Hf₅Ge₃C (space group P6₃/mcm) by GGA-PBEsol => mean linear thermal expansion at 300 K in the full quasi-harmonic approximation by PBEsol 8.1 10⁻⁶/K, share of the other modes' expansion at 300 K that stiffening modes cancel, by PBEsol 0.0 %, mismatch with 8 × 10⁻⁶/K of the mean linear thermal expansion from 300 to 1000 K by PBEsol 0.2 10⁻⁶/K
Li₃Ge (space group Fm3̄m) by anisotropic Eliashberg theory in PBEsol => superconducting temperature by anisotropic Eliashberg theory 0.7 K
Na₂MgTiS₄ (space group Pc) by r²SCAN => change of the mean refractive index with pressure 19.47 10⁻³ per GPa, largest stress-optic coefficient 32.63 per TPa, largest acousto-optic figure of merit for longitudinal sound 15.57 10⁻¹⁵ s³/kg, largest Brillouin figure n⁷p²/ρv 355.3 10⁻⁹ m² s/kg
Li₂AgIn (space group F4̄3m) by r²SCAN => density 5.62 g/cm³, energy above competing phases -6 meV/atom, cohesive energy 2.42 eV/atom, states at Fermi level 0.31 per eV per atom
ZrTiCl4 (space group P-6m2) by r²SCAN+D4 => largest atomic moment 0.85 μB, magnetisation 0.00 T, lead of parallel spins over the best other order -28 meV per magnetic atom
TlLu(SO₄)₂ (space group C2/m) by r²SCAN+rVV10 => lowest optical vibration at Γ 25 cm⁻¹, highest vibration at Γ, with the longitudinal shift 1272 cm⁻¹
Zr₂Nb₂MoAl (space group Cmcm) by r²SCAN with the coupling to phonons => Sommerfeld coefficient γ in r2SCAN 30.99 mJ/(mol K²)
Li₄PdH₄ (space group I4/mmm) by phonons alone in PBEsol, at 300 K => mean free path of electrons at 300 K 28.8 nm